First-principles data

* NiZr4 (Fmmm), in the Nb4Ni lattice: GGA-PBEsol computed VBM–CBM gap 0.00 eV
* Cu3O4Zn (Pm-3n): PBEsol+DMFT computed VBM–CBM gap 1.53 eV
* Cl6Mn2Pb (P-31m), under uniaxial strain of +2% in the [0001] direction, other dimensions fixed: HSE06 hybrid DFT computed VBM–CBM gap 4.12 eV
* Cl6MgZn2 (C2/m), in the MgMn2Cl6 lattice: HSE06 hybrid DFT computed VBM–CBM gap 5.71 eV
* AlMoN2 (P-3m1): WC computed VBM–CBM gap 0.00 eV
* BrNTi (R-3m): HSE12 computed VBM–CBM gap 1.71 eV
* AgInMg5 (P4/mmm): HSEsol computed VBM–CBM gap 0.00 eV
* Ga6AlN3As4 (Imm2): HSE06 hybrid DFT computed VBM–CBM gap 0.41 eV
* ThCr2Si2-type As2BaRh2, under uniaxial strain of +2% in the [001] direction, other dimensions fixed: MS2 computed VBM–CBM gap 0.00 eV
* CaCO3 (Pmmn), on the lattice of SrCO3: DFT-LDA computed VBM–CBM gap 3.87 eV
* FeCo4Ni8 (C2/m), at 2 GPa: HSE12 computed VBM–CBM gap 0.00 eV
* Zr4Ta4TeSe3 (I4mm): rVV10 computed VBM–CBM gap 0.00 eV